Simulation summary

Crystal & Space group & Functional & Remark & Result \\
\hline
Hg$_{24}$Cd$_{7}$CrSe$_{32}$ & #8 & r2SCAN+rVV10 & the magnetic order is undecided & max. atomic moment 3.34 Bohr magnetons; spontaneous magnetization 0.00 T; unsigned degree of spin polarisation at E$_{F}$ 0.00 %; min(E$_{non}$-FM) − E$_{FM}$ -1 meV per magnetic atom \\
La$_{27}$Ir$_{17}$Au & #1 & r2SCAN & the magnetic order is undecided & max. atomic moment 0.03 Bohr magnetons; spontaneous magnetization 0.02 T; unsigned degree of spin polarisation at E$_{F}$ 10 % \\